DFT results

r²SCAN predicts that cubic Al3Mn(221) (space group Pm-3m, cubic) has an E_vac − EF of 4.11 eV.
Boltzmann equation in the hybrid HSE06 gives SrTi2O5 (space group Pmmn) (temperature: 300) an average lattice thermal conductivity at 300 K from the Boltzmann transport equation (HSE06) of 6.25 W/(m·K), a phonon thermal conductivity κph in the direction where it is lowest, from the Boltzmann equation with HSE06 at 300 K of 4.03 W/(m·K), a max-to-min anisotropy ratio of the phonon thermal conductivity at 300 K from HSE06 BTE calculations of 2.32, an average phonon broadening relative to mode frequency at 300 K from the BTE with the HSE06 hybrid functional of 1.78 % and a coherence fraction κC/κL at 300 K (HSE06, BTE) of 5.70 %.
r²SCAN gives orthorhombic In2Sr3P4 (space group Pnnm, orthorhombic) an elastic shear modulus of 30 GPa and a tensile modulus of 74 GPa.
r²SCAN gives orthorhombic Al2Fe3B2 (space group Cmmm, orthorhombic) a bulk modulus B of 173 GPa.
Boltzmann equation in r2SCAN, with La's mass set to 45 predicts that cubic Pd2La2O7 (space group Fd-3m, cubic) (temperature: 300, mass of: La, mass: 45.0) has a directionally averaged κL at 300 K from the r2SCAN phonon BTE with one element's mass altered of 10.61 W/(m·K), a maximum directional κL at 300 K from the r2SCAN phonon Boltzmann transport equation with one element's mass modified of 10.61 W/(m·K), a r2SCAN BTE phonon thermal conductivity κph in the direction of poorest heat conduction at 300 K, with one element assigned a different mass of 10.61 W/(m·K), a κ_lat anisotropy ratio (max/min) at 300 K from the r2SCAN phonon BTE with mass substitution on a single element of 1.00, a r2SCAN BTE isotope-pure κph at T = 300 K, averaged over directions, with one element assigned a different mass of 10.69 W/(m·K) and a mean relative phonon linewidth at 300 K (BTE, r2SCAN, one element's mass changed) of 1.65 %.
r2SCAN+U predicts that ZnV3O8 (space group Iba2) has an elastic shear modulus of 46 GPa and a tensile modulus of 122 GPa.
anisotropic Eliashberg theory in r2SCAN predicts that monoclinic GaIrY2 (space group P2_1/m, monoclinic) has a r2SCAN superconducting critical temperature from the anisotropic Eliashberg equations of 2.7 K.
r²SCAN gives monoclinic Mo3Ti5 (space group C2/m, monoclinic) (remark: the magnetic order is undecided) a highest magnetic moment on any atom of 0.20 μB, a μ_0M_s of 0.00 T, a modulus of the electron spin polarization P(EF) of 0.00 % and a FM stabilisation energy against the most favourable competing order of 0.0 meV per magnetic atom.